When Hg4TeSe2S (space group P-42m) is calculated with DFT-PBEsol, the elastic constant C44 is 18.79 GPa, the Poisson's ratio (Hill average) is 0.381, the longitudinal speed of sound in a polycrystal is 2.925 km/s, the transverse speed of sound in a polycrystal is 1.282 km/s and the elastic Debye temperature is 139.5 K.

We ran MACE-MPA-0 (machine-learned potential) on V<sub>3</sub>Ta<sub>2</sub>CN<sub>4</sub> (space group P3m1) and found that its elastic constant C44 is 40.49 GPa, its Poisson's ratio (Hill average) is 0.353, its longitudinal speed of sound in a polycrystal is 6.250 km/s, its transverse speed of sound in a polycrystal is 2.975 km/s and its elastic Debye temperature is 465.3 K.

We ran PET-OMat-S (machine-learned potential) on LiAuB2C2 (space group P-3m1) and found that its elastic constant C44 is 6.96 GPa.

When Pb<sub>2</sub>Si<sub>6</sub>C<sub>7</sub>Ge (space group P3m1) is calculated with MACE-MPA-0 (machine-learned potential), the elastic constant C44 is 4.08 GPa and the Poisson's ratio (Hill average) is 0.386.

We ran DFT (LDA) on VB (space group Fm-3m) and found that its elastic constant C44 is 116.0 GPa, its Poisson's ratio (Hill average) is 0.242, its longitudinal speed of sound in a polycrystal is 9.354 km/s, its transverse speed of sound in a polycrystal is 5.460 km/s and its elastic Debye temperature is 856.8 K.

We ran PET-MAD-S 1.6 (machine-learned potential) on WZrLi<sub>2</sub>O<sub>6</sub> (space group R3) and found that its elastic constant C44 is 81.76 GPa, its Poisson's ratio (Hill average) is 0.231, its longitudinal speed of sound in a polycrystal is 6.071 km/s, its transverse speed of sound in a polycrystal is 3.590 km/s and its elastic Debye temperature is 537.9 K.

When AlGaInP<sub>3</sub> (space group P3m1) is calculated with SevenNet-l3i5 (machine-learned potential), the elastic constant C44 is 30.88 GPa.

When AlIn<sub>2</sub>Sc<sub>4</sub>N<sub>7</sub> (space group R3m) is calculated with PET-OMat-S (machine-learned potential), the elastic constant C44 is 96.92 GPa, the Poisson's ratio (Hill average) is 0.251, the longitudinal speed of sound in a polycrystal is 7.844 km/s, the transverse speed of sound in a polycrystal is 4.521 km/s and the elastic Debye temperature is 661.9 K.

We ran DFT (LDA) on ordered Sn<sub>0.25</sub>Si<sub>0.75</sub> (space group P3m1) and found that its elastic constant C44 is 39.89 GPa, its Poisson's ratio (Hill average) is 0.243, its Vickers hardness (empirical estimate) is 7.303 GPa, its longitudinal speed of sound in a polycrystal is 6.177 km/s, its transverse speed of sound in a polycrystal is 3.599 km/s and its elastic Debye temperature is 420.6 K.

We ran PET-OMat-S+D3(BJ) (machine-learned potential) on ordered AlSe<sub>0.5</sub>S<sub>0.5</sub> (space group P-6m2) and found that its elastic constant C44 is 9.50 GPa and its Poisson's ratio (Hill average) is 0.253.

We ran DFT-PBEsol on CaF2-type Ga<sub>2</sub>Pt and found that its elastic constant C44 is 29.11 GPa.

When AlGaInN<sub>3</sub> (space group P3m1) is calculated with SevenNet-0 (machine-learned potential), the elastic constant C44 is 63.28 GPa, the Poisson's ratio (Hill average) is 0.300, the Vickers hardness (empirical estimate) is 11.37 GPa, the longitudinal speed of sound in a polycrystal is 6.918 km/s, the transverse speed of sound in a polycrystal is 3.700 km/s and the elastic Debye temperature is 526.5 K.

When InNiLi<sub>2</sub> (space group F-43m) is calculated with PW91, the elastic constant C44 is 46.98 GPa, the Poisson's ratio (Hill average) is 0.311, the longitudinal speed of sound in a polycrystal is 4.326 km/s, the transverse speed of sound in a polycrystal is 2.265 km/s and the elastic Debye temperature is 305.8 K.

We ran MACE-MPA-0 (machine-learned potential) on MoZrLi<sub>2</sub>O<sub>6</sub> (space group R3) and found that its elastic constant C44 is 55.37 GPa, its Poisson's ratio (Hill average) is 0.258, its longitudinal speed of sound in a polycrystal is 6.312 km/s, its transverse speed of sound in a polycrystal is 3.606 km/s and its elastic Debye temperature is 532.3 K.

We ran PET-OMat-S (machine-learned potential) on InGa4As5 (space group R3m) and found that its elastic constant C44 is 29.38 GPa.

We ran Stillinger-Weber (force field) on ordered HgS<sub>0.25</sub>Te<sub>0.75</sub> (space group P-4m2) and found that its elastic constant C44 is 19.42 GPa, its Poisson's ratio (Hill average) is 0.350, its longitudinal speed of sound in a polycrystal is 2.914 km/s, its transverse speed of sound in a polycrystal is 1.401 km/s and its elastic Debye temperature is 148.8 K.

When Pt3Cd (space group Pm-3m) is calculated with DFT-PBE, the elastic constant C44 is 69.97 GPa, the Poisson's ratio (Hill average) is 0.376, the longitudinal speed of sound in a polycrystal is 3.822 km/s, the transverse speed of sound in a polycrystal is 1.704 km/s and the elastic Debye temperature is 225.3 K.

We ran PET-OMat-S (machine-learned potential) on MgLiP (space group P-62m) and found that its elastic constant C44 is 34.43 GPa.

We ran PET-MAD-S 1.6 (machine-learned potential) on TiHfSi (space group P63/mmc) and found that its elastic constant C44 is 75.61 GPa, its Poisson's ratio (Hill average) is 0.265, its longitudinal speed of sound in a polycrystal is 5.130 km/s, its transverse speed of sound in a polycrystal is 2.902 km/s and its elastic Debye temperature is 376.1 K.

When ZnNiLa<sub>2</sub>S<sub>6</sub> (space group R-3) is calculated with PET-OMAD-S (machine-learned potential), the elastic constant C44 is 16.45 GPa, the Poisson's ratio (Hill average) is 0.373, the longitudinal speed of sound in a polycrystal is 4.490 km/s, the transverse speed of sound in a polycrystal is 2.023 km/s and the elastic Debye temperature is 253.9 K.

We ran EAM (force field) on CoAl4 (space group R-3m) (remark: doubtful: it relaxed to a cell whose proportions differ from the given one's by over 8%) and found that its elastic constant C44 is 32.44 GPa, its Poisson's ratio (Hill average) is 0.306, its longitudinal speed of sound in a polycrystal is 5.928 km/s, its transverse speed of sound in a polycrystal is 3.131 km/s and its elastic Debye temperature is 418.2 K.

When α-W is calculated with WC, the elastic constant C44 is 148.7 GPa, the Poisson's ratio (Hill average) is 0.292, the longitudinal speed of sound in a polycrystal is 5.221 km/s, the transverse speed of sound in a polycrystal is 2.829 km/s and the elastic Debye temperature is 374.6 K. Experimentally, W (Im-3m) has a C44 of 153 GPa (single crystal), a Poisson's ratio of 0.27 (polycrystal, 298 K), a longitudinal speed of sound of 5.41 km/s (bulk (plate) velocity, drawn), a transverse speed of sound of 2870 m/s, or 2.87 km/s (bcc) and a Debye temperature of 384 K (bcc, 0 K, from elastic constants).

When GaAuS<sub>2</sub> (space group P3m1) is calculated with MACE-MPA-0 (machine-learned potential), the elastic constant C44 is 11.87 GPa, the Poisson's ratio (Hill average) is 0.412, the longitudinal speed of sound in a polycrystal is 3.467 km/s, the transverse speed of sound in a polycrystal is 1.339 km/s and the elastic Debye temperature is 160.1 K.

We ran SevenNet-0 (machine-learned potential) on ordered Hf<sub>0.5</sub>Ti<sub>0.5</sub>N (space group P-3m1) and found that its elastic constant C44 is 114.9 GPa, its Poisson's ratio (Hill average) is 0.314, its longitudinal speed of sound in a polycrystal is 6.658 km/s, its transverse speed of sound in a polycrystal is 3.465 km/s and its elastic Debye temperature is 523.8 K.

We ran MACE-MPA-0 (machine-learned potential) on hexagonal-diamond Ge and found that its elastic constant C44 is 41.49 GPa, its Poisson's ratio (Hill average) is 0.246, its Vickers hardness (empirical estimate) is 7.097 GPa, its longitudinal speed of sound in a polycrystal is 5.222 km/s, its transverse speed of sound in a polycrystal is 3.031 km/s and its elastic Debye temperature is 349.2 K. When Ge (Fd-3m) is measured, the Poisson's ratio is 0.28, the microindentation hardness is 800 kgf/mm² (single crystal), the longitudinal speed of sound is 5400 m/s (low frequency) and the transverse speed of sound is 3.1 km/s (293 K). When Ge (phase not stated) is measured, the Debye temperature is 374 K (listed as high-temperature value).

When GaY<sub>2</sub>N<sub>3</sub> (space group P-3m1) (at 10 GPa) is calculated with PET-OMat-S (machine-learned potential), the elastic constant C44 is 79.31 GPa.

We ran MACE-MPA-0 (machine-learned potential) on TlSe-type KInS2 (space group I4/mcm) and found that its elastic constant C44 is 9.18 GPa, its Poisson's ratio (Hill average) is 0.255, its longitudinal speed of sound in a polycrystal is 3.525 km/s, its transverse speed of sound in a polycrystal is 2.023 km/s and its elastic Debye temperature is 223.5 K.

We ran PET-OMAD-S (machine-learned potential) on Ga<sub>4</sub>InN<sub>3</sub>As<sub>2</sub> (space group R3m) and found that its elastic constant C44 is 39.79 GPa.

When Nb<sub>2</sub>SrBaO<sub>6</sub> (space group P4/mmm) is calculated with DFT (LDA), the elastic constant C44 is 77.34 GPa, the Poisson's ratio (Hill average) is 0.284, the longitudinal speed of sound in a polycrystal is 7.296 km/s, the transverse speed of sound in a polycrystal is 4.006 km/s and the elastic Debye temperature is 565.8 K.

When RuNi2Al6 (space group P-3m1) is calculated with PET-OMat-S (machine-learned potential), the elastic constant C44 is 33.39 GPa, the Poisson's ratio (Hill average) is 0.357, the longitudinal speed of sound in a polycrystal is 6.012 km/s, the transverse speed of sound in a polycrystal is 2.838 km/s and the elastic Debye temperature is 379.1 K.

We ran PET-OMat-S+D3(BJ) (machine-learned potential) on Cr<sub>2</sub>LiK<sub>3</sub>O<sub>8</sub> (space group P-3m1) and found that its elastic constant C44 is 11.48 GPa, its Poisson's ratio (Hill average) is 0.320, its longitudinal speed of sound in a polycrystal is 4.460 km/s, its transverse speed of sound in a polycrystal is 2.294 km/s and its elastic Debye temperature is 311.2 K.

We ran DFT-PBE on ordered In<sub>0.5</sub>Ga<sub>0.5</sub>P (space group P3m1) (on the lattice of InGaAs2) (remark: doubtful) and found that its elastic constant C44 is 28.54 GPa, its Poisson's ratio (Hill average) is 0.143, its longitudinal speed of sound in a polycrystal is 4.411 km/s, its transverse speed of sound in a polycrystal is 2.847 km/s and its elastic Debye temperature is 311.3 K.